First-principles data

tetragonal Ti-Ru-Co-Cu compound Ti4RuCoCu2 in P4mm, no. 99, (110) slab, 8.6 Å film by PBEsol => ⟨dNN⟩ 2.464 Å, height difference between the highest and lowest nuclei in the film 6.525 Å, shortest interatomic contact 2.302 Å
monoclinic Hf-Ni-Zn compound Hf2Ni2Zn3 in C2/m, no. 12, (001) slab, 11.6 Å film by r2SCAN => ⟨dNN⟩ 2.501 Å, height difference between the highest and lowest nuclei in the film 10.70 Å, shortest interatomic contact 2.429 Å